Simulation summary

| crystal | space group | system | method | remark | result |
|---|---|---|---|---|---|
| porous OSG (SiCOH) with CH3/Si = 2/3 (Si27C18O45H54 cell) | - | reaction Si-O + HF → Si-F + H-O of one molecule with one Si-O bond, single site chosen for low product energy, bond length: 1.63 Å, attacked Si coordination: 3 O + 1 C, leaving O coordination: 2 Si, bond angle at that O: 138° | rev-vdW-DF2 on r2SCAN+rVV10 geometries | not checked against measurements; the glass is a bond-switching model | reactant complex energy with respect to the isolated molecule and the empty glass -0.34 eV |
| the reaction N(CH3)2* → CH3NCH2* + H* on Si-terminated tetragonal MoSi2(112) | - | - | r2SCAN+rVV10//rev-vdW-DF2 | the same calculation in rev-vdW-DF2 missed its lab check | intrinsic activation energy of the surface step, from the adsorbed reactant 1.20 eV |
| wurtzite ZnO | P63mc | Rh on Zn's site, net spin 2 μB at charge +1 and 3 μB at charge 0 | r²SCAN | from an extrapolated curve; such values missed their lab check | Franck–Condon relaxation energy in charge state +1 after a vertical transition from charge state 0 1.02 eV; Franck–Condon relaxation energy in charge state 0 after a vertical transition from charge state +1 1.79 eV |
| dissociative electron attachment to gas-phase GaHFCl yielding GaFCl⁻ + H | - | - | r2SCAN-D4//ωB97X-D3(BJ) | not checked against measurements | thermochemical threshold at 0 K 0.35 eV |
| ligand substitution [Zn(H2O)6]²⁺ + NO3⁻ ⇄ [Zn(NO3)(H2O)5]⁺ + H2O in aqueous medium | - | ligand, in any protonation state: nitrate | r2SCAN-D4/SMD//B3LYP-D4 with no outer waters | the same calculation in ωB97M-V/SMD missed its lab check; the method's mean absolute error on like measurements is 8.8 log units | common logarithm of the equilibrium binding constant at 25 °C 0.9 |
| monoclinic (P21/c) ZrO2 with Ga on 12.5% of the cation sites and Ta on 12.5% of the cation sites | - | stress-free, one quasi-random Zr24Ga4Ta4O64 cell | HSE06 | not checked against measurements | computed energy band gap (counting any defect levels) 5.00 eV |
| bare rutile TiO2(110) | - | Hf atom (in C6H18HfN3; bonded to 3 N, and to 3 O of the surface) of the adsorbed product of the step Hf(NMe2)4 → Hf(NMe2)3* + NMe2*, coverage 0.87 per nm² | r2SCAN+rVV10 | the product may have lower forms | minimum Hf–N bond length 2.04 angstrom; maximum bond distance r_max(Hf–N) 2.29 angstrom; shortest Hf–O bond length to the surface 2.12 angstrom; Hf-O bond length to surface (max) 2.29 angstrom; height relative to the topmost heavy atom of the surface before adsorption 1.1 angstrom |
| a-In–Ga–Zn–O with cation ratio In:Ga:Zn = 3:1:1 | - | O atom (neighbours In at 2.01 Å (which has 5 O), In at 2.04 Å (3 O), In at 2.11 Å (6 O); 2.74 Å from the defect) at an O vacancy holding one H (charge 0; as H on metal; the missing O was bonded to 4 In; nearest metals In at 2.1 Å, In at 2.1 Å, In at 2.6 Å, In at 2.6 Å and In at 2.9 Å) | LAK on r2SCAN geometries | not checked against measurements; a learned potential made the glass; it may ionize in a larger cell; this form is never the stable one in HSE06 | ¹⁷O isotropic hfcc -28.3 MHz; smallest-magnitude principal value of the ¹⁷O hyperfine tensor -15.9 MHz; ¹⁷O hyperfine coupling Ayy (intermediate-magnitude principal value) -16.1 MHz; ¹⁷O hyperfine principal value (largest in magnitude) -52.9 MHz |
| second intermediate in the aqueous cleavage of the Si-O bond of SiF3-OSiH3 (a cluster model of SiO2) by HF with acetic acid | - | 3 further explicit waters, etchant at 1 mol/L, its parts already together, associative path; at this point: adduct | ωB97M-V/SMD//B3LYP-D4 | - | Wiberg bond index of the Si–O bond to the leaving group 0.40; net atomic charge of the silicon centre from intrinsic atomic orbitals 1.99 e; leaving O atom charge (IAO) -0.84 e |
| Ni4ScAs2 | #136 | geometry optimized at the r²SCAN level | r2SCAN + Boltzmann transport with a constant relaxation time | this method missed its lab check on Hall coefficients for a constant mean free path; the mean Hall coefficient's sign depends on the scattering that is assumed; so anisotropic that a polycrystal's value can lie far from the mean | ordinary low-field Hall coefficient RH for B ∥ a at 295 K (negative for electrons) 0.527 ×10⁻¹⁰ m³/C; ordinary weak-field Hall coefficient at 295 K with the field along the c axis (negative for electron-like carriers) 4.44 ×10⁻¹⁰ m³/C; low-field ordinary Hall constant at 295 K, averaged over field directions (positive if hole-like) 1.83 ×10⁻¹⁰ m³/C |
| wurtzite-type AlN containing O at 12.5% of anion sites and charge-balancing cation vacancies at 4.17% of cation sites | - | relaxed lattice, Al46N42O6 simulation cell, single ferroelectric domain | LDA | not checked against measurements | piezoelectric constant e33 1.58 C/m2; piezoelectric constant e31 -0.80 C/m2; piezoelectric constant e15 -0.36 C/m2; e31,f -1.31 C/m2 |
| bare Ru(0001) versus methylated amorphous SiO2 (a model of SiOCH), with 2.8 Si-CH3 and 1.4 OH per nm² | - | initial uptake of tricarbonyl(trimethylenemethane)ruthenium after the inhibitor benzaldehyde (100 Pa; a full layer wherever it stays), precursor at 10 Pa | transition-state theory on r2SCAN+rVV10 (no better than guessing on published processes) | this method missed its lab check on sticking probabilities; first steps on ideal surfaces, not a film's selectivity; one patch of a glass that a learned potential made; the limits are for a further step that takes 1 s or no time; the slab may have a lower form; this approach missed its lab check on selectivity; uptake on Ru(0001) may be too high; uptake on SiOCH is rough | lower bound on log10 of the ratio of uptake rates, Ru(0001) to SiOCH, at 250 °C -5.4; lower bound on log10 of the ratio of uptake rates, Ru(0001) to SiOCH, at 350 °C -4.7; upper limit of the common logarithm of the uptake rate on Ru(0001) divided by that on SiOCH, 250 °C -4.0; upper limit of the common logarithm of the uptake rate on Ru(0001) divided by that on SiOCH, 350 °C -1.4 |
| gaseous AlMe(OH)2 | - | name: dihydroxo(methyl)aluminium | CCSD(T)//ωB97X-D3(BJ) | not checked against measurements | first vertical ionization energy 11.06 eV; adiabatic IE 9.74 eV |
| Zn segregated at the Σ5 (210)[001] symmetric tilt grain boundary in bcc Mo | - | area per solute atom of 0.89 nm² | RPBE | the same calculation in r2SCAN missed its lab check | min E_seg vs. substitutional solute in bulk Mo (E_seg < 0: segregation favored) -0.52 eV |
| cyclo[CH(SiCl3)CHCHCHCH] adsorbed on δ-phase Ni2Si(100) with Ni termination (axes b < a < c) | - | - | rev-vdW-DF2 | - | zero-point energy change on adsorption (ΔZPE) 0.01 eV; Bader net charge Q_ads -0.23 e; change in work function due to adsorption of one adsorbate per 1.05 nm² -0.17 eV; highest unscaled harmonic adsorbate frequency ω_max 3106 1/cm |
| MgO in the rock-salt structure with Be occupying 1 of the 16 Mg sites in the cell | - | (111) film at +2% biaxial strain, space group Cm, pseudocubic axes a ≤ b ≤ c | PBEsol | not checked against measurements | lattice parameter a 4.243 angstrom; b-axis length 4.246 angstrom; unit-cell dimension c 4.246 angstrom; volume per f.u. 19.11 Å³; largest deviation of α, β or γ from 90° 1.2 deg |
| NiSi(010) surface without adsorbates (Pnma indexing, shortest axis b) | - | etch step HCl(g) → Cl (on 2 Ni) + H (on 1 Si) (HCl breaking its H-Cl bond), A = 1.13 nm² per surface cell | r2SCAN+rVV10 | not checked against measurements; the surface is metastable, as it has a lower form | ΔE_ads before reaction (negative if bound) -0.41 eV; reaction energy from the separated reactants to the product -1.58 eV |
| the reactant complex of the gas-phase reaction Si(CH3)2(N(CH3)2)2 + SiH3OH → Si(CH3)2(OSiH3)(N(CH3)2) + HN(CH3)2 | - | singlet; second reactant: a molecular model of a lone silanol, in its smallest model; surface modeled: silica | ωB97M-V//ωB97X-D3(BJ) | not checked against measurements | enthalpy relative to the separated reactants at 298 K -35.9 kJ mol⁻¹ |
| gas-phase dissociative ionization e⁻ + Fe(CO)3(NCMe) → Fe(CO)2(NCMe)⁺ + CO + 2 e⁻ | - | NCMe: acetonitrile | r2SCAN-D4//ωB97X-D3(BJ) | not checked against measurements | thermochemical threshold at 0 K 8.31 eV |
| wurtzite GaN with Zn on 16.7% of the cation sites and Ti on 16.7% of the cation sites | - | (0001) film at 0% biaxial strain, one quasi-random Ga32Zn8Ti8N48 cell | r²SCAN | not checked against measurements | κ⊥ (static, perpendicular to c, fixed strain) 11.45; static dielectric tensor component ε33 at fixed strain 13.27 |
| amorphous Si3N4 with 4.3 NH2 and 4.3 NH per nm² | - | reaction N-H* + SiMe3(NMe2) → N-SiMe3* + HNMe2 (first ligand exchange), lateral cell area of 1.16 nm² | r2SCAN+rVV10 | one patch of a glass that a learned potential made | ZPE contribution to the surface reaction barrier Ea, referenced to the adsorbed reactant -0.06 eV; zero-point correction to ETS, with the separated reactants as the zero of energy -0.05 eV; ZPE correction to the adsorption energy of the unreacted adsorbed state 0.01 eV |
| polar orthorhombic (Pca21) HfO2 with Sc on 6.25% of the cation sites and Ta on 6.25% of the cation sites | - | zero external stress, one Hf28Sc2Ta2O64 SQS supercell, one domain, index 1 for the long axis and 3 for the polar axis, pointing along P relative to fluorite | r2SCAN+rVV10 | not checked against measurements | d33 -2.0 pm/V; d31 -2.9 pm/V; d32 -1.8 pm/V; d15 -2.7 pm/V; d24 6.6 pm/V; thin-film piezoelectric coefficient d33,f along c, substrate-clamped -3.42 pm/V |
| α-Al2O3 | #167 | B atom occupying an O lattice site (BO) | HSE06 | the host's gap may be too narrow | (2-/3-) triple acceptor level above the valence band 7.51 eV; (2-/3-) triple acceptor level below the conduction band 0.60 eV |
| gaseous CCl3I | - | name: trichloroiodomethane | binary-encounter-Bethe (BEB) theory on Hartree-Fock orbitals with an ωB97M-V threshold | not checked against measurements | total EI cross section (70 eV) 15.7 Å²; total EI cross section (100 eV) 14.9 Å²; total EI cross section (200 eV) 11.4 Å²; total EI cross section (500 eV) 6.47 Å²; total EI cross section (1000 eV) 3.87 Å² |
| wurtzite GaN | P63mc | Be on Ga's site next to O on N's site, charge 0, C3v symmetry, local vibrational mode: the 4th highest of 4, shared by the defect's Be and O, in a phonon gap | r²SCAN | - | fractional contribution of the defect's beryllium atom to the kinetic energy of the mode 0.45; fractional contribution of the defect's oxygen atom to the kinetic energy of the mode 0.21; fractional contribution to the mode's kinetic energy from the larger contributor of 2 nitrogen atoms 1.73 Å from the defect's beryllium 0.05; KE(N)/KE(mode) for N at 1.73 Å from defect Be (lower ratio of 2 such atoms) 0.05; fractional contribution to the kinetic energy of the mode from one nitrogen atom located 1.74 Å from the defect beryllium 0.05; mode KE fraction on one Ga at 1.96 Å from defect O (max. of 3 values) 0.02 |
| hydroxylated monoclinic HfO2 (-111) facet with 2.3 terminal OH and 2.3 μ-OH groups per nm² | - | S atom (bonded to 2 C, and to Hf of the surface) of intact adsorbed thiophene, surface coverage 0.76 nm⁻² | HSE06 ΔSCF on r2SCAN+rVV10 geometries | its lab check passed, but had no case like this | S 2p3/2 core ionization energy (relative to the vacuum level of the surface with no adsorbate, calibrated using one experimental peak) 169.45 eV |
| the gas-phase reaction TiEt(NMe2)3 → TiEt(NMe2)2 + NMe2 | - | - | PBE0-D3(BJ) | - | Ti-N internuclear distance to the outgoing ligand in the undissociated reactant 1.891 angstrom; total Wiberg-Mayer bond index to the leaving ligand 1.00; relaxed bond force constant k_relaxed for the bond that dissociates 311 N/m; Bader charge of the leaving ligand in the reactant -0.51 e; electronic bond dissociation energy without fragment relaxation 369 kJ mol⁻¹ |
| tungstenite (WS2) | #194 | C atom occupying a W lattice site (CW) | r2SCAN+rVV10 with HSE06 band edges | - | (0/-) acceptor level above the valence band 0.68 eV; (0/-) acceptor level below the conduction band 0.91 eV |
| one Cr atom on free-standing monolayer 1T-PtS2 with two S vacancies, one in each face and as close as they can be | - | - | rev-vdW-DF2 on r2SCAN+rVV10 geometries | not checked against measurements; may not be converged; the empty opening is metastable; a trap on the path costs more to leave; the highest hop lies on one face, not in the crossing; leaving the opening costs more | penetration barrier through the sheet from the landing site 0.34 eV |
| gaseous GeCl2(NMe3) | - | name: dichloro(trimethylamine)germanium | binary-encounter-Bethe (BEB) theory on Hartree-Fock orbitals with an ωB97M-V threshold | not checked against measurements | total EI cross section (10 eV) 0.270 Å²; total EI cross section (12 eV) 0.877 Å²; total EI cross section (15 eV) 2.99 Å²; total EI cross section (20 eV) 7.33 Å²; total EI cross section (30 eV) 13.7 Å²; total EI cross section (50 eV) 18.8 Å² |
| monoclinic HfO2(001) on amorphous SiO2 | - | O atom (bonded to 1 Si at 1.64 Å and 2 Hf at 2.00 to 2.35 Å; 3.4 Å from the defect's centre; at the interface) at an O vacancy (charge 0; 0.2 Å into the monoclinic HfO2 from the interface) in a stack | PBEsol ΔSCF on HSE06 geometries | atoms' shifts narrowly missed their lab check; one small model of the interface | O 1s core-level shift (CLS) referenced to the same atom in the defect-free cell 0.05 eV; O 1s initial-state shift referenced to the same atom without the defect 0.05 eV; ΔEB^final(O 1s), screening term only, vs. the same atom without the defect 0.00 eV |
| the reaction Ru(C2H5)F4* → RuF4* + C2H5* on Ru(0001) | - | - | rev-vdW-DF2 | this method puts whole depositions too far uphill | energy change of the surface reaction, each species adsorbed on its own -0.09 eV |